Computed values

Formula, System, Theory, Remark, Result
SnF4(001) surface, "reaction Sn(acac)3* + F* → Sn vacancy + SnF(acac)3(g) at a top Sn atom (originally bonded to 6 F), surface area of 1.65 nm² per cell", r2SCAN+rVV10, not checked against measurements; a state may be metastable; crowded by its periodic images, desorption energy of the etch product 4.05 eV
δ-Pd2Al3, -, DFT (PBEsol), not checked against measurements, squared Drude plasma energy (along a) 38.5 eV²; squared Drude plasma energy (along c) 25.4 eV²
Ruddlesden-Popper Sr2TiO4, "(001) film at +0.5% biaxial strain, space group I4/mmm, the ideal Ruddlesden-Popper cell's axes a ≤ b, single domain at 0 K and fixed strain", r2SCAN+rVV10 with PBEsol's Born charges and ε∞, this method missed its lab check, mean static permittivity 65.7; static permittivity normal to the film 18.4; static permittivity along a 89.3; static permittivity along b 89.3; static permittivity along c 18.4
the gas-phase dissociation BH(OMe) → BH + OCH3, -, PBE0-D3(BJ)//ωB97X-D3(BJ), not checked against measurements, bond dissociation energy at 0 K 5.26 eV